With GGA-PBEsol, we obtain for NbOI2-type monolayer NbOI2 (in a form with the cell's two metals shifted opposite ways, on its own relaxed lattice) (remark: not checked against measurements) an energy relative to the polar form of 0.09 meV per 8-atom cell.
With r2SCAN+rVV10, we obtain for a two-dimensional NbOBr2 monolayer with the NbOI2-type lattice (nonpolar phase at the polar phase's lattice constants, under -4% biaxial strain) (remark: not checked against measurements; it has no polar well) an energy relative to the polar form of 0.0 meV per 8-atom cell.
With LDA, we obtain for a two-dimensional NbOCl2 monolayer with the NbOI2-type lattice (at +2% strain along the metal-oxygen chain axis with the other axis held, in a form with no polar shift, on the polar form's lattice) (remark: not checked against measurements) an energy relative to the polar form of 68.17 meV per 8-atom cell.